Calculated properties

Crystal & Symmetry & Case & Functional & Remark & Computed bandgap [eV] & measured \\
\hline
Sr$_2$ZnO$_2$Br$_2$ & C2/m & biaxially strained by +0.5% in the (100) plane & B3LYP+SOC & - & 5.44 & - \\
8H-SiC & P6$_3$mc & - & DD-RSH-CAM & - & 2.89 & band gap 2.86 eV (8H, indirect, exciton gap) \\
SrPtH$_4$ & Immm & - & DFT (PBEsol) & - & 1.25 & - \\
Cd3GeI8 & R-3m & - & RS-DDH+SOC & - & 2.73 & - \\
Cs$_3$SO$_4$F & P-43m & - & DSH & - & 9.01 & - \\
K$_4$H$_3$F & I4/mmm & at 1.5 GPa & HISS & - & 5.35 & - \\
Ca6CuAu2Bi3 & Immm & - & hybrid DFT (HSE06) & doubtful: the k-points may have missed a band edge, or a crossing of bands & 0.15 & - \\
CuS & P63mc & +1.2% biaxial strain in the (0001) plane & DFT (PBEsol) & - & 0.00 & - \\
AgIn$_2$BiS$_2$ & I-4m2 & - & DFT (r2SCAN) & - & 0.00 & - \\
Ni$_6$GeSi$_2$ & P-6 & - & rSCAN & doubtful: it relaxed to a cell whose proportions differ from the given one's by over 8% & 0.00 & - \\
cubic BaSnO3 & Pm-3m & - & QSGW & - & 3.79 & band gap 3.0 eV \\
MgBi$_2$O$_6$ & P-31m & - & DFT (LDA) & - & 0.31 & MgBi2O6 (trirutile, P42/mnm): band gap 1.61 eV \\